double perovskite Sr2SmSbO6 by r²SCAN => 1D u_rms(Sr) at 0 K 0.042 Å, 1D u_rms(Sm) at 0 K 0.030 Å, 1D u_rms(Sb) at 0 K 0.028 Å, 1D u_rms(O) at 0 K 0.060 Å
Rb6O2Se (space group P31m) by r2SCAN+rVV10 => 1D u_rms(Rb) at 0 K 0.056 Å, 1D u_rms(O) at 0 K 0.076 Å, 1D u_rms(Se) at 0 K 0.054 Å
La4N2S3 (space group C2/m) by r2SCAN+rVV10 => 1D u_rms(La) at 0 K 0.034 Å, 1D u_rms(N) at 0 K 0.059 Å, 1D u_rms(S) at 0 K 0.055 Å
Ho(TeO3)Cl (space group Pnma) by r²SCAN => 1D u_rms(Ho) at 0 K 0.033 Å, 1D u_rms(Te) at 0 K 0.037 Å, 1D u_rms(Cl) at 0 K 0.067 Å, 1D u_rms(O) at 0 K 0.065 Å
La2CuS4 (space group P21/c) by r²SCAN => 1D u_rms(La) at 0 K 0.038 Å, 1D u_rms(Cu) at 0 K 0.058 Å, 1D u_rms(S) at 0 K 0.055 Å
ordered Hf0.5Ti0.5S3 (space group Pm) by r2SCAN+rVV10 => 1D u_rms(Hf) at 0 K 0.031 Å, 1D u_rms(Ti) at 0 K 0.043 Å, 1D u_rms(S) at 0 K 0.052 Å
RhSbP (space group P21/c) by r²SCAN => 1D u_rms(Rh) at 0 K 0.031 Å, 1D u_rms(Sb) at 0 K 0.032 Å, 1D u_rms(P) at 0 K 0.044 Å
RhSbS4 (space group C2/m) by r2SCAN+rVV10 => 1D u_rms(Rh) at 0 K 0.032 Å, 1D u_rms(Sb) at 0 K 0.035 Å, 1D u_rms(S) at 0 K 0.048 Å
alpha-germanium nitride by r²SCAN => 1D u_rms(Ge) at 0 K 0.033 Å, 1D u_rms(N) at 0 K 0.052 Å
FeRhF6 (space group R-3) by r2SCAN+U => 1D u_rms(Fe) at 0 K 0.039 Å, 1D u_rms(Rh) at 0 K 0.032 Å, 1D u_rms(F) at 0 K 0.060 Å
Ba2MnO3 (space group C2/c) by r2SCAN+U => 1D u_rms(Ba) at 0 K 0.038 Å, 1D u_rms(Mn) at 0 K 0.043 Å, 1D u_rms(O) at 0 K 0.066 Å
Nb4N5 (space group I4/m) by r²SCAN => 1D u_rms(Nb) at 0 K 0.033 Å, 1D u_rms(N) at 0 K 0.051 Å
thorium oxytelluride (space group P4/nmm) by r2SCAN+rVV10 => 1D u_rms(Th) at 0 K 0.028 Å, 1D u_rms(O) at 0 K 0.057 Å, 1D u_rms(Te) at 0 K 0.035 Å
Na2TiO3 (space group C2/c) by r²SCAN => 1D u_rms(Na) at 0 K 0.062 Å, 1D u_rms(Ti) at 0 K 0.040 Å, 1D u_rms(O) at 0 K 0.058 Å
FeSc2SnO6 (space group P1) by r2SCAN+U => 1D u_rms(Fe) at 0 K 0.043 Å, 1D u_rms(Sc) at 0 K 0.041 Å, 1D u_rms(Sn) at 0 K 0.031 Å, 1D u_rms(O) at 0 K 0.054 Å
stannous sulfate (space group Pnma) by r2SCAN+rVV10 => 1D u_rms(Sn) at 0 K 0.045 Å, 1D u_rms(S) at 0 K 0.046 Å, 1D u_rms(O) at 0 K 0.068 Å
yttrium phosphate (space group P21/c) by r²SCAN => 1D u_rms(Y) at 0 K 0.036 Å, 1D u_rms(P) at 0 K 0.038 Å, 1D u_rms(O) at 0 K 0.056 Å
double perovskite Sr2TmSbO6 by r²SCAN => 1D u_rms(Sr) at 0 K 0.041 Å, 1D u_rms(Tm) at 0 K 0.028 Å, 1D u_rms(Sb) at 0 K 0.027 Å, 1D u_rms(O) at 0 K 0.059 Å
CaNi2F6 (space group P-31m) by r2SCAN+U => 1D u_rms(Ca) at 0 K 0.048 Å, 1D u_rms(Ni) at 0 K 0.042 Å, 1D u_rms(F) at 0 K 0.063 Å
Ag2FeAlO4 (space group P-3m1) by r2SCAN+U => 1D u_rms(Ag) at 0 K 0.039 Å, 1D u_rms(Fe) at 0 K 0.039 Å, 1D u_rms(Al) at 0 K 0.044 Å, 1D u_rms(O) at 0 K 0.051 Å
1T-Gd2CCl2 (space group P-3m1) by r2SCAN+rVV10 => 1D u_rms(Gd) at 0 K 0.033 Å, 1D u_rms(C) at 0 K 0.064 Å, 1D u_rms(Cl) at 0 K 0.054 Å
Ac2NiO4 (space group I4/mmm) by r2SCAN+U => 1D u_rms(Ni) at 0 K 0.040 Å, 1D u_rms(Ac) at 0 K 0.030 Å, 1D u_rms(O) at 0 K 0.064 Å
osmium tetrachloride (space group Cmmm) by r2SCAN+rVV10 => 1D u_rms(Os) at 0 K 0.034 Å, 1D u_rms(Cl) at 0 K 0.058 Å
Mn3Cr3O8 (space group C2/m) by r2SCAN+U => 1D u_rms(Mn) at 0 K 0.040 Å, 1D u_rms(Cr) at 0 K 0.036 Å, 1D u_rms(O) at 0 K 0.052 Å